Computed values

| compound | space group | method | permittivity at 633 nm (ε1) | permittivity at 633 nm (ε2) |
|---|---|---|---|---|
| Y4SbAs2Se | P2/m, no. 10 | r2SCAN+rVV10 | 8.5 | 6.1 |
| intermetallic TiNb6Rh | Cmmm, no. 65 | r²SCAN | -11 | 28 |
| yttrium bismuth telluride (Y5BiTe4) | I4/mmm, no. 139 | r2SCAN+rVV10 | 1.0 | 4.0 |
| intermetallic TiTaZn2 | P4/mmm, no. 123 | r²SCAN | 2.6 | 18 |
| Mo5N6 | P63/mcm | r²SCAN | 6.4 | 24 |
| YCrB4 | Pbam | r²SCAN | 9.7 | 21 |
| SrCaPt8B2 | P6/mmm | r²SCAN | -3.3 | 21 |
| Ca2AuIn7 | P-4m2 | r²SCAN | -4.9 | 31 |
| intermetallic La6CuIn5 | Cmmm, no. 65 | r²SCAN | -1.2 | 20 |
| intermetallic TiNbIrPt | Pmmm, no. 47 | r²SCAN | 5.3 | 29 |
| HfTiMo14 | Cmmm | r²SCAN | -2.9 | 30 |
| nickel palladium selenide (Ni2PdSe6) | C2/m, no. 12 | r2SCAN+rVV10 | -7.8 | 25 |
| scandium vanadium iridium boride (Sc2VIr5B2) | P4/mbm, no. 127 | r²SCAN | 15 | 26 |
| yttrium iridium copper boride (YIr2CuB) | P4/mmm, no. 123 | r²SCAN | 12 | 20 |
| zirconium lead sulfide (Zr5Pb3S) | P63/mcm, no. 193 | r²SCAN | 5.3 | 18 |
| CuZnGa4 | I4/mcm | r²SCAN | -33 | 41 |
| strontium nickel antimonide (SrNiSb) | P63/mmc, no. 194 | r2SCAN+rVV10 | 1.8 | 8.2 |
| intermetallic Ba2Au5Zn5 | Pmmm, no. 47 | r²SCAN | -15 | 12 |
| calcium iridium phosphide (CaIrP) | Pmc21, no. 26 | r²SCAN | 4.7 | 9.3 |
| intermetallic ScMg5In6 | Immm, no. 71 | r²SCAN | -18 | 24 |
| intermetallic Sc4Cu2Ga5 | P2/m, no. 10 | r²SCAN | -1.6 | 16 |
| intermetallic Ca2Ag3AuAl4 | P-4m2, no. 115 | r²SCAN | -13 | 15 |
| intermetallic Hf4Ir3Zn | I4/mmm, no. 139 | r²SCAN | -2.1 | 18 |
| intermetallic Y3Ru2Rh | P4/mmm, no. 123 | r²SCAN | -2.4 | 12 |